Simulation summary

crystal	case	method	result
cubic lanthana	W$_\text{i}$ center	DD-RSH-CAM	distance from the W atom to its nearest neighbour, O (charge +6) 1.90 Å; distance from the W atom to its nearest neighbour, O (charge +5) 1.89 Å; distance from the W atom to its nearest neighbour, O (charge +4) 2.02 Å; distance from the W atom to its nearest neighbour, O (charge +3) 2.13 Å; distance from the W atom to its nearest neighbour, O (charge +2) 2.16 Å; distance from the W atom to its nearest neighbour, O (charge +1) 2.27 Å
monoclinic hafnia	W$_\text{Hf}$ center	DFT (r2SCAN)	distance from the W atom to its nearest neighbour, O (charge -3) 2.04 Å; displacement of the W atom from the lattice site (charge -3) 0.63 Å; distance from the W atom to its nearest neighbour, O (charge -4) 2.11 Å; displacement of the W atom from the lattice site (charge -4) 0.65 Å